First-principles data

According to r2SCAN meta-GGA, the (01-18) surface of Lu2Sc2SiBiTe2 in R-3m has a work function of 3.48 eV.
At the r2SCAN meta-GGA level, a (015) slab of orthorhombic Sc6Au5 intermetallic in Immm shows a work function of 3.15 eV.
According to r2SCAN meta-GGA, the (01-12) surface of PbTh2O2 in P-3m1 has a work function of 3.08 eV.
At the r2SCAN meta-GGA level, a (100) slab of orthorhombic Sm11Rh4Hg9 intermetallic in Cmmm shows a work function of 2.83 eV.
According to r²SCAN+rVV10, the (110) surface of SbI4 in P-43m has a work function of 5.74 eV.
At the r2SCAN meta-GGA level, a (001) slab of orthorhombic Y5In2O2 (yttrium indium oxide) in Imma shows a work function of 3.17 eV.
According to r2SCAN meta-GGA, a (101) slab of tetragonal OsPtAl2 intermetallic in P4/mmm has a work function of 4.78 eV.
At the r2SCAN meta-GGA level, a (201)-oriented monoclinic TaW2GeSi5 surface in C2 shows a work function of 4.40 eV.
According to r2SCAN meta-GGA, a (116) slab of tetragonal LiGe (lithium germanide) in I41/amd has a work function of 3.83 eV.
At the GGA-PBEsol level, the (10-2) surface of Ca5Sm2Rh in P21/m shows a work function of 2.65 eV.
According to r2SCAN meta-GGA, a (331)-oriented fluorite-type CoSi2 surface (no spin) has a work function of 4.97 eV. Experimentally, CoSi2 (Fm-3m) has a work function of 4.4 eV (approximate mid-value of reported values).
According to r2SCAN meta-GGA, a (010) slab of monoclinic Ca7LaPt2 intermetallic in C2/m has a work function of 2.61 eV.
At the r²SCAN+rVV10 level, a (112) slab of orthorhombic ScGa2 intermetallic in Cmcm shows a work function of 3.76 eV.
At the r²SCAN+rVV10 level, a (0001) slab of rhombohedral In3Se4 (indium selenide) in R-3m shows a work function of 5.17 eV.
At the r2SCAN meta-GGA level, a (100)-oriented gamma-Nb4N3 surface shows a work function of 3.10 eV.
At the r2SCAN meta-GGA level, a (0001)-oriented shandite Co3InSnS2 surface (no spin) shows a work function of 4.65 eV.
According to r2SCAN meta-GGA, a (010) slab of monoclinic Ca3Mg5Zn10 intermetallic in Cc has a work function of 3.72 eV.
At the GGA-PBEsol level, a (110) slab of cubic YPd3O4 (yttrium palladium oxide) in Pm-3n shows a work function of 4.20 eV.
At the r2SCAN meta-GGA level, a (201) slab of monoclinic NiCu4Al5 intermetallic in C2/m (no spin) shows a work function of 4.29 eV.
At the r2SCAN meta-GGA level, a (10-14) slab of rhombohedral CrB2 (chromium boride) in R-3m shows a work function of 4.76 eV. Experimentally, CrB2 (P6/mmm) has a work function of 3.1 eV (thermionic emission).
According to r2SCAN meta-GGA, a (011) slab of orthorhombic MnCoSn intermetallic in Cmcm has a work function of 4.24 eV.
At the r2SCAN meta-GGA level, a (110)-oriented full-Heusler Co2FeSn surface shows a work function of 4.62 eV.
According to r2SCAN meta-GGA, a (131) slab of orthorhombic PtZn4 intermetallic in Cmcm has a work function of 4.50 eV.
According to r2SCAN meta-GGA, the (11-23) surface of BePtO3 in R-3c has a work function of 6.47 eV.
At the r2SCAN meta-GGA level, a (10-13) slab of hexagonal Mg9Si5 (magnesium silicide) in P63/m shows a work function of 3.46 eV.
At the r2SCAN meta-GGA level, the (110) surface of PtHg4 in Im-3m shows a work function of 3.99 eV.
According to r2SCAN meta-GGA, a (0001) slab of trigonal V2C (vanadium carbide) in P-3m1 has a work function of 4.77 eV.
According to r2SCAN meta-GGA, a (100)-oriented orthorhombic Mg2NiZnGeSi surface in Pmm2 (no spin) has a work function of 3.84 eV.
According to r2SCAN meta-GGA, a (20-1) slab of monoclinic V3W6Mo2 intermetallic in C2/m has a work function of 4.06 eV.
According to r2SCAN meta-GGA, a (101)-oriented C54 TiSi2 surface in Fddd has a work function of 4.95 eV. In experiments on TiSi2 (Fddd), the work function is 3.95 eV.
According to r2SCAN meta-GGA, a (101) slab of tetragonal CrNi intermetallic in P4/mmm has a work function of 4.69 eV.
According to GGA-PBEsol, a (10-10)-oriented D019 Ti3In surface has a work function of 4.22 eV.